DFT results

Within r²SCAN, Th3In5 (Cmcm) is found to have an imaginary dielectric function ε_2 (interband only) at 0.5 eV of 60, an imaginary dielectric function ε_2 (interband only) at 0.75 eV of 47, an imaginary dielectric function ε_2 (interband only) at 1 eV of 42, an imaginary dielectric function ε_2 (interband only) at 1.25 eV of 37, an imaginary dielectric function ε_2 (interband only) at 1.5 eV of 30 and an imaginary dielectric function ε_2 (interband only) at 2 eV of 25.

Within r²SCAN, TiRh4Pt4 (Cm) is found to have an imaginary dielectric function ε_2 (interband only) at 3 eV of 18 and an imaginary dielectric function ε_2 (interband only) at 5 eV of 5.4.

Within r²SCAN, VFeRuAl (F-43m) is found to have an imaginary dielectric function ε_2 (interband only) at 3 eV of 28 and an imaginary dielectric function ε_2 (interband only) at 5 eV of 7.9.

Within r²SCAN, LaNiCu2 (R3m) is found to have an imaginary dielectric function ε_2 (interband only) at 3 eV of 11 and an imaginary dielectric function ε_2 (interband only) at 5 eV of 5.2.

LaIrPdP2 (P4/nmm) was studied in r²SCAN, where its imaginary dielectric function ε_2 (interband only) at 3 eV equals 10 and its imaginary dielectric function ε_2 (interband only) at 5 eV equals 9.6.

Y2RuPd (P4/mmm) was studied in r²SCAN, where its imaginary dielectric function ε_2 (interband only) at 0.5 eV equals 65, its imaginary dielectric function ε_2 (interband only) at 0.75 eV equals 54, its imaginary dielectric function ε_2 (interband only) at 1 eV equals 48, its imaginary dielectric function ε_2 (interband only) at 1.25 eV equals 30, its imaginary dielectric function ε_2 (interband only) at 1.5 eV equals 19 and its imaginary dielectric function ε_2 (interband only) at 2 eV equals 15.

Within r²SCAN, Sr2PtCu (Amm2) is found to have an imaginary dielectric function ε_2 (interband only) at 0.5 eV of 15, an imaginary dielectric function ε_2 (interband only) at 0.75 eV of 13, an imaginary dielectric function ε_2 (interband only) at 1 eV of 14, an imaginary dielectric function ε_2 (interband only) at 1.25 eV of 17, an imaginary dielectric function ε_2 (interband only) at 1.5 eV of 15 and an imaginary dielectric function ε_2 (interband only) at 2 eV of 13.

Within r²SCAN, Ta2FeB2 (Cmmm) is found to have an imaginary dielectric function ε_2 (interband only) at 0.5 eV of 63, an imaginary dielectric function ε_2 (interband only) at 0.75 eV of 52, an imaginary dielectric function ε_2 (interband only) at 1 eV of 42, an imaginary dielectric function ε_2 (interband only) at 1.25 eV of 38, an imaginary dielectric function ε_2 (interband only) at 1.5 eV of 28 and an imaginary dielectric function ε_2 (interband only) at 2 eV of 22.

ordered Ba3PBr1.5Cl0.5 (C2/m) was studied in r2SCAN+rVV10, where its imaginary dielectric function ε_2 (interband only) at 0.5 eV equals 2.9, its imaginary dielectric function ε_2 (interband only) at 0.75 eV equals 1.8, its imaginary dielectric function ε_2 (interband only) at 1 eV equals 0.79, its imaginary dielectric function ε_2 (interband only) at 1.25 eV equals 0.48, its imaginary dielectric function ε_2 (interband only) at 1.5 eV equals 0.36 and its imaginary dielectric function ε_2 (interband only) at 2 eV equals 0.80.

Within r²SCAN, Co5Al (Cmmm) is found to have an imaginary dielectric function ε_2 (interband only) at 0.5 eV of 73, an imaginary dielectric function ε_2 (interband only) at 0.75 eV of 52, an imaginary dielectric function ε_2 (interband only) at 1 eV of 37, an imaginary dielectric function ε_2 (interband only) at 1.25 eV of 28, an imaginary dielectric function ε_2 (interband only) at 1.5 eV of 25 and an imaginary dielectric function ε_2 (interband only) at 2 eV of 20.

Within r²SCAN, Sc2TiSnC (P4/mmm) is found to have an imaginary dielectric function ε_2 (interband only) at 0.5 eV of 16, an imaginary dielectric function ε_2 (interband only) at 0.75 eV of 15, an imaginary dielectric function ε_2 (interband only) at 1 eV of 13, an imaginary dielectric function ε_2 (interband only) at 1.25 eV of 13, an imaginary dielectric function ε_2 (interband only) at 1.5 eV of 12 and an imaginary dielectric function ε_2 (interband only) at 2 eV of 17.

Hf2ZrCu4Si4 (Immm) was studied in r²SCAN, where its imaginary dielectric function ε_2 (interband only) at 3 eV equals 18 and its imaginary dielectric function ε_2 (interband only) at 5 eV equals 12.

ScRu5Ga4 (P4/mmm) was studied in r²SCAN, where its imaginary dielectric function ε_2 (interband only) at 3 eV equals 14 and its imaginary dielectric function ε_2 (interband only) at 5 eV equals 8.4.

Hf3Mo2Au (P4/mmm) was studied in r²SCAN, where its imaginary dielectric function ε_2 (interband only) at 3 eV equals 18 and its imaginary dielectric function ε_2 (interband only) at 5 eV equals 11.

LaRu2Sb2 (P4/nmm) was studied in r²SCAN, where its imaginary dielectric function ε_2 (interband only) at 3 eV equals 9.7 and its imaginary dielectric function ε_2 (interband only) at 5 eV equals 9.1.

Within r2SCAN+rVV10, LiY2Te3 (Immm) is found to have an imaginary dielectric function ε_2 (interband only) at 3 eV of 5.3 and an imaginary dielectric function ε_2 (interband only) at 5 eV of 8.6.

In8GaSn6 (R-3) was studied in r²SCAN, where its imaginary dielectric function ε_2 (interband only) at 3 eV equals 9.5 and its imaginary dielectric function ε_2 (interband only) at 5 eV equals 1.9.

Within r²SCAN, ZnGa5Sn (P4/mmm) is found to have an imaginary dielectric function ε_2 (interband only) at 3 eV of 8.3 and an imaginary dielectric function ε_2 (interband only) at 5 eV of 1.9.

Nd3Ga (Pm-3m) was studied in r²SCAN, where its imaginary dielectric function ε_2 (interband only) at 0.5 eV equals 31, its imaginary dielectric function ε_2 (interband only) at 0.75 eV equals 39, its imaginary dielectric function ε_2 (interband only) at 1 eV equals 29, its imaginary dielectric function ε_2 (interband only) at 1.25 eV equals 32, its imaginary dielectric function ε_2 (interband only) at 1.5 eV equals 37 and its imaginary dielectric function ε_2 (interband only) at 2 eV equals 31.

PuRhHg (Cmcm) was studied in r²SCAN, where its imaginary dielectric function ε_2 (interband only) at 0.5 eV equals 98, its imaginary dielectric function ε_2 (interband only) at 0.75 eV equals 66, its imaginary dielectric function ε_2 (interband only) at 1 eV equals 45, its imaginary dielectric function ε_2 (interband only) at 1.25 eV equals 37, its imaginary dielectric function ε_2 (interband only) at 1.5 eV equals 30 and its imaginary dielectric function ε_2 (interband only) at 2 eV equals 21.

CaInSn (P21/c) was studied in r²SCAN, where its imaginary dielectric function ε_2 (interband only) at 0.5 eV equals 13, its imaginary dielectric function ε_2 (interband only) at 0.75 eV equals 16, its imaginary dielectric function ε_2 (interband only) at 1 eV equals 22, its imaginary dielectric function ε_2 (interband only) at 1.25 eV equals 26, its imaginary dielectric function ε_2 (interband only) at 1.5 eV equals 32 and its imaginary dielectric function ε_2 (interband only) at 2 eV equals 33.

ZrIrPtIn (I-4m2) was studied in r²SCAN, where its imaginary dielectric function ε_2 (interband only) at 3 eV equals 18 and its imaginary dielectric function ε_2 (interband only) at 5 eV equals 14.

Ca2Au7Ge2 (C2/m) was studied in r²SCAN, where its imaginary dielectric function ε_2 (interband only) at 0.5 eV equals 79, its imaginary dielectric function ε_2 (interband only) at 0.75 eV equals 56, its imaginary dielectric function ε_2 (interband only) at 1 eV equals 47, its imaginary dielectric function ε_2 (interband only) at 1.25 eV equals 32, its imaginary dielectric function ε_2 (interband only) at 1.5 eV equals 24 and its imaginary dielectric function ε_2 (interband only) at 2 eV equals 15.

U2SbO2 (I4/mmm) was studied in r²SCAN, where its imaginary dielectric function ε_2 (interband only) at 0.5 eV equals 13, its imaginary dielectric function ε_2 (interband only) at 0.75 eV equals 15, its imaginary dielectric function ε_2 (interband only) at 1 eV equals 10, its imaginary dielectric function ε_2 (interband only) at 1.25 eV equals 9.2, its imaginary dielectric function ε_2 (interband only) at 1.5 eV equals 16 and its imaginary dielectric function ε_2 (interband only) at 2 eV equals 8.4.